compound & symmetry & functional & result \\
\hline
orthorhombic InNaOSe & Pmc2₁ & DFT-r2SCAN & energy above hull 74 meV/atom; cohesive energy 3.58 eV/atom; density 4.19 g/cm³ \\
monoclinic FeZrScSi₂ & C2/m & DFT-r2SCAN & mean Bader charge (Sc) 1.53 e; mean Bader charge (Zr) 1.35 e; mean Bader charge (Fe) -0.48 e; mean Bader charge (Si) -1.20 e \\
1T-CrS₂ & - & r2SCAN+rVV10 & wavelength (dip in reflectance) 720 nm; reflectance (dip in reflectance) 26 % \\
triclinic C₂₄H₂₄N₁₀O₂Pd & P-1 & r2SCAN+rVV10 & energy of formation -0.09 eV/atom \\
trigonal Fr₂PoO₃ & P-3 & r2SCAN+rVV10 & mean electron mass 1.10 m_e \\
monoclinic TiZr₂Pb₃O₉ & Cm & DFT-r2SCAN & hole mass (at 6° from the normal to the ab plane) 0.42 m_e; hole mass (at 6° from a) 1.1 m_e; hole mass (along b) 1.4 m_e \\
CaIrPtGe2 & I-4m2 & DFT-r2SCAN & electrons per atom (filled shells, Ir 5d) 8.2; band centre from the Fermi level (filled shells, Ir 5d) -3.40 eV; electrons per atom (filled shells, Pt 5d) 9.0; band centre from the Fermi level (filled shells, Pt 5d) -4.49 eV; electrons per atom (filled shells, Ge 4s) 1.5; band centre from the Fermi level (filled shells, Ge 4s) -9.80 eV \\
rhombohedral Sc₈C₃O & R-3m & DFT-r2SCAN & wavelength (dip in reflectance) 450 nm; reflectance (dip in reflectance) 28 % \\
monoclinic Fr₃SiTe₃ & C2/m & r2SCAN+rVV10 & energy above hull 0.0 meV/atom; density 5.47 g/cm³; formation energy with spin-orbit coupling -0.960 eV/atom \\
trigonal Mg₂CaCs₃Br₉ & P-3m1 & r2SCAN + spin-orbit coupling & r2SCAN gap with the coupling 4.26 eV \\
triclinic UNi₂Na₂Se₄ & P-1 & DFT-r2SCAN & nearest neighbours (Ni–Ni) 2.42 Å; nearest neighbours (Ni–Se) 2.43 Å; nearest neighbours (U–Se) 2.82 Å; nearest neighbours (Na–Se) 3.00 Å \\
trigonal CaTlRbBr₆ & P-31c & r2SCAN+rVV10 & quadrupole coupling size (Br) 196 MHz; highest NQR line (Br) 100 MHz \\
K3NaP2O6F2 & P-3m1 & DFT-r2SCAN & bulk modulus 38 GPa \\
hexagonal GaTa₄C₂As & P-6m2 & DFT-r2SCAN & permittivity at 633 nm (ε1) 4.1; permittivity at 633 nm (ε2) 20 \\
monoclinic AgPdLa₃ & C2/m & DFT-r2SCAN & states at the Fermi level per eV per atom of its element (La 5d) 1.17; states at the Fermi level per eV per atom of its element (La 4f) 0.11; states at the Fermi level per eV per atom of its element (Pd 4d) 0.12; states at the Fermi level per eV per atom of its element (Ag 4d) 0.043 \\
monoclinic BiBa₆Po₂I₃ & C2/m & r2SCAN+rVV10 & mean Bader basin volume (Ba) 31.5 Å³; mean Bader basin volume (Bi) 60.9 Å³; mean Bader basin volume (Po) 58.7 Å³; mean Bader basin volume (I) 54.3 Å³ \\
monoclinic AcYLi₂Te₄ & P2/m & r2SCAN+rVV10 & nearest neighbours (Li–Te) 3.01 Å; nearest neighbours (Y–Te) 3.10 Å; nearest neighbours (Ac–Te) 3.27 Å \\
Ni5Si2 & Cccm & DFT-r2SCAN & resistivity times mean free path along worst axis 24.6 ×10⁻¹⁶ Ω m² \\
monoclinic Sn₃Te₂I₂ & C2/m & r2SCAN+rVV10 & electron mass (along b) 0.18 m_e; electron mass (normal to the bc plane) 0.31 m_e; electron mass (along c) 1.4 m_e \\
rhombohedral MoSc₃Na₄O₈ & R-3m & r2SCAN+U & energy above hull 0.0 meV/atom; density 4.01 g/cm³ \\
orthorhombic MnB₄ & Immm & DFT-r2SCAN & interband ε2 (0.5 eV) 11; interband ε2 (0.75 eV) 9.9; interband ε2 (1 eV) 9.8; interband ε2 (1.25 eV) 11; interband ε2 (1.5 eV) 13; interband ε2 (2 eV) 8.5 \\
tetragonal ZnIrCaSi₂ & I-4m2 & DFT-r2SCAN & wavelength (dip in reflectance) 510 nm; reflectance (dip in reflectance) 38 % \\
tetragonal CeAsTe & I4/mmm & r2SCAN+rVV10 & calculated band gap 0.00 eV \\
orthorhombic GaRh₃Mg₃ & Cmmm & DFT-r2SCAN & states at the Fermi level per eV per atom of its element (Rh 4d) 0.31; states at the Fermi level per eV per atom of its element (Ga 4s) 0.045; states at the Fermi level per eV per atom of its element (Ga 4p) 0.30 \\
monoclinic CuYSrS₃ & P2₁/m & DFT-r2SCAN & nearest neighbours (Cu–S) 2.33 Å; nearest neighbours (Y–S) 2.70 Å; nearest neighbours (Sr–S) 3.03 Å \\
hexagonal Ir₃Co & P-6m2 & DFT-r2SCAN & largest spin moment within a sphere 2.13 μB \\
orthorhombic SnNbSb & Fmmm & DFT-r2SCAN & states at the Fermi level 0.31 per eV per atom \\
Gd2AgSi3 & Imm2 & DFT-r2SCAN & resistivity times mean free path along worst axis 46.6 ×10⁻¹⁶ Ω m² \\
K6Br2Cl3F & C2/m & DFT-HSE06 & calculated band gap 5.92 eV \\
tetragonal ordered Hf₀.₅Zr₀.₅C & P4/mmm & DFT-r2SCAN & mean Bader basin volume (Hf) 11.3 Å³; mean Bader basin volume (Zr) 11.3 Å³; mean Bader basin volume (C) 14.3 Å³ \\
cubic Na₆GeI₈ & Fm-3m & r2SCAN+rVV10 & energy above hull 7 meV/atom; cohesive energy 2.73 eV/atom; density 3.98 g/cm³; formation energy with spin-orbit coupling -1.217 eV/atom \\
SrBiCoRuO6 & Pc & r2SCAN+U & electrons per atom (filled shells, Ru 4d) 5.6; band centre from the valence band top (filled shells, Ru 4d) -4.18 eV; electrons per atom (filled shells, O 2p) 5.0; band centre from the valence band top (filled shells, O 2p) -3.15 eV \\